Formula	System	Functional	Minimum bond length from adsorbed-species oxygen to surface ruthenium [Å]	r(C–H) within the adsorbate [Å]	Intra-adsorbate C–C bond length [Å]	r(C–O) within the adsorbate [Å]	r(O–H) within the adsorbate [Å]
CH3CH2OH on Cl/Ru(0001) at an Cl precoverage of 5.9 atoms/nm²	slab area 1.02 × 10⁻¹⁴ cm² per cell	rev-vdW-DF2	2.19	1.10	1.51	1.46	0.98